DFT results

## tetragonal intermetallic Mn4CoAl5 (P4/mmm)
DFT-PBEsol results
bulk elastic modulus: 152 GPa

## tetragonal Al2As4SiZn (I-42m)
rVV10 results
bulk elastic modulus: 65 GPa

## tetragonal intermetallic Zr8Pt2InGa5 (I4/mmm)
DFT-PBEsol results
bulk elastic modulus: 123 GPa

## La3Ag3Ga6AlIn2 (F222)
MACE-MPA-0 (machine-learned potential) results
bulk elastic modulus: 70 GPa

## rhombohedral LaSeTeTl (R3m)
DFT-PBEsol results
bulk elastic modulus: 35 GPa

## Mo2STe3 (Pmn21)
rVV10 results
bulk elastic modulus: 42 GPa

## tetragonal potassium magnesium tin telluride (K2MgSnTe4) (I-42m)
DFT (r2SCAN) results
bulk elastic modulus: 19 GPa

## Cr2Co2NiPt3 (Fmmm)
DFT (r2SCAN) results
remark: doubtful: the cell isn't fully relaxed
bulk elastic modulus: 102 GPa

## tetragonal intermetallic NbMo3Al4 (I4mm)
DFT (r2SCAN) results
bulk elastic modulus: 167 GPa

## Y2ScAg (P4/mmm)
SevenNet-0 (machine-learned potential) results
bulk elastic modulus: 60 GPa

## Ca6La3Al2GaN3 (C2/m)
DFT (r2SCAN) results
bulk elastic modulus: 57 GPa

## tetragonal NiPdRu2Sn4Ta4 (I-4)
MACE-MPA-0 (machine-learned potential) results
bulk elastic modulus: 179 GPa

## tetragonal strontium cobalt silicide (SrCoSi) (P4/nmm)
DFT-PBEsol results
bulk elastic modulus: 41 GPa

## orthorhombic intermetallic Zr3Pt3AlGa2 (Amm2)
PET-OMAD-S (machine-learned potential) results
bulk elastic modulus: 154 GPa

## tetragonal intermetallic VCr2Mn3 (P4/mmm)
DFT-PBEsol results
bulk elastic modulus: 285 GPa

## SiGeS4 (P21)
r2SCAN+D3(BJ) results
bulk elastic modulus: 18 GPa

## orthorhombic intermetallic Ni5Sn (Cmmm)
DFT-PBEsol results
bulk elastic modulus: 202 GPa

## Ti2V3C4 (C2/m)
PET-OMAD-S (machine-learned potential) results
bulk elastic modulus: 226 GPa

## Zr2CdAu (P21/m)
PET-OMat-S (machine-learned potential) results
bulk elastic modulus: 97 GPa

## tetragonal intermetallic TiPd4 (I4/m)
PET-MAD-S 1.6 (machine-learned potential) results
bulk elastic modulus: 160 GPa

## rhombohedral intermetallic Sr2MgZn (R3m)
SevenNet-0 (machine-learned potential) results
bulk elastic modulus: 24 GPa

## orthorhombic intermetallic Mg5Zr3Ta (Imm2)
DFT-PBEsol results
bulk elastic modulus: 61 GPa

## Mg4AlSn (P4/mmm)
PET-MAD-S 1.6 (machine-learned potential) results
bulk elastic modulus: 42 GPa

## orthorhombic intermetallic ScPd4ZnIn2 (Immm)
MACE-MPA-0 (machine-learned potential) results
remark: doubtful: it relaxed to a cell whose proportions differ from the given one's by over 8%
bulk elastic modulus: 108 GPa

## cubic strontium chromium niobium oxide (Sr2CrNbO6) (Fm-3m)
hybrid DFT (HSE06) results
remark: not the ground state
bulk elastic modulus: 182 GPa

## Gd2S3-type O3Y2 (Pnma)
DFT (r2SCAN) results
bulk elastic modulus: 156 GPa
expt.: O3Y2 (Ia-3): bulk modulus = 145 GPa

## rhombohedral intermetallic Ni3AuBi8 (R-3)
MACE-MPA-0 (machine-learned potential) results
bulk elastic modulus: 62 GPa

## rhombohedral AsCuGeS (R3m)
SevenNet-0 (machine-learned potential) results
bulk elastic modulus: 57 GPa

## rhombohedral Cd5SSe3Te (R3m)
Stillinger-Weber (force field) results
bulk elastic modulus: 51 GPa

## tetragonal intermetallic Nb5VNi2 (P-4m2)
SevenNet-0 (machine-learned potential) results
bulk elastic modulus: 181 GPa

## orthorhombic palladium germanide (Pd4Ge) (Cmmm)
DFT-PBEsol results
bulk elastic modulus: 177 GPa

## La3Ga4 (Immm)
hybrid DFT (HSE06) results
bulk elastic modulus: 56 GPa